Crystal	Symmetry	System	Method	Remark	Result
Ca2GePd4Sb2Si	Amm2, No. 38	at the lattice parameters of Ca2Pd4SiGeAs2	vdW-DF-cx	-	density of states N(E) averaged over approximately E_F ± 0.2 eV 0.409 states/eV per atom
NbW2C2N	Amm2	-	HSE06 hybrid DFT	-	calculated E_g 0.00 eV
Ca2HgNP	P4/mmm, No. 123	-	TM	-	density of states N(E) averaged over approximately E_F ± 0.2 eV 0.205 states/eV per atom
Ga2MgSc3	P4/mmm, No. 123	-	optB88-vdW	-	density of states N(E) averaged over approximately E_F ± 0.2 eV 0.671 states/eV per atom
GaIn3SSe3	Cm, No. 8	under an applied pressure of 4 GPa	r2SCAN0	-	calculated E_g 2.24 eV
Hf2IrMn3	R-3m, No. 166	-	r2SCAN meta-GGA	not the ground state	net magnetization 1.30 Bohr magnetons per atom
Si6Ti2W	C222, No. 21	-	PET-OMAD-S (machine-learned potential)	-	ΔH_f -0.59 eV/atom
carborundum	C2/m, No. 12	-3.6% uniaxial deformation along [100], cell otherwise fixed	GFN1-xTB (tight binding)	-	strain energy per atom 18.92 meV/atom; uniaxial stress (tension positive) -14.91 GPa
ruthenium(VIII) oxide	I-42m, No. 121	-	r2SCAN+D3(BJ)	-	calculated E_g^dir 2.791 eV
Ge2Si3Sn3	P3m1, No. 156	-	DFT (PBEsol)	-	mean atomic volume 25.7 Å³ per atom
Ba4Bi2CaO2	P4/mmm, No. 123	-	DFT (PBEsol)	-	mean atomic volume 31.4 Å³ per atom
PtCuAl4	R-3m	-	HSE06 hybrid DFT	-	mean atomic volume 16.6 Å³ per atom
caesium hexafluoroarsenate	R-3m, No. 166	-	WC	without LO-TO splitting	highest-frequency Γ mode without LO–TO splitting 656 cm-1
Au5Zn	P2/m, No. 10	-	DFT (PBEsol)	-	mean atomic volume 16.5 Å³ per atom
As3B6PSb2	P3m1, No. 156	-	PET-OMat-S (machine-learned potential)	-	C44 87.02 GPa; Poisson's ratio (Voigt–Reuss–Hill average) 0.168; empirical Vickers hardness estimate 15.15 GPa; longitudinal sound velocity v_l (polycrystalline) 6.973 km/s; v_t (polycrystal) 4.403 km/s; Θ_D (elastic) 583.9 K
AgOY	P4/nmm, No. 129	-	BLYP	-	density of states N(E) averaged over approximately E_F ± 0.2 eV 0.141 states/eV per atom
AlBaCu2	R-3m, No. 166	-	HSEsol	without LO-TO splitting	highest-frequency Γ mode without LO–TO splitting 310 cm-1
InAl7N5AsP2	Pm	+1% uniaxial strain along [010]	PET-OMAD-S (machine-learned potential)	-	lowest q = 0 optical phonon frequency ν_opt (minus sign if imaginary) 61.55 cm-1
TaCr2Mn	F-43m	-	HSE06 hybrid DFT	-	C44 85.07 GPa; Poisson's ratio (Voigt–Reuss–Hill average) 0.302; longitudinal sound velocity v_l (polycrystalline) 6.111 km/s; v_t (polycrystal) 3.252 km/s; Θ_D (elastic) 464.4 K
C2N4Si	Pn-3m, No. 224	under an applied pressure of 2 GPa	DFT (PBEsol)	-	calculated E_g^dir 4.273 eV
delta-Pd2Al3	P-3m1	-	MACE-MPA-0 (machine-learned potential)	without LO-TO splitting	highest-frequency Γ mode without LO–TO splitting 314 cm-1
RbNaMg2Bi2	P4mm	-	PET-OMat-S (machine-learned potential)	without LO-TO splitting	highest-frequency Γ mode without LO–TO splitting 235 cm-1
Fr2AgCl5	P4/mmm	-	DFT (PBEsol)	-	ΔH_f -1.19 eV/atom
BrClO2Sc2	P4mm, No. 99	-	DFT (PBEsol)	-	C33 13.34 GPa; C44 4.30 GPa; Poisson's ratio (Voigt–Reuss–Hill average) 0.240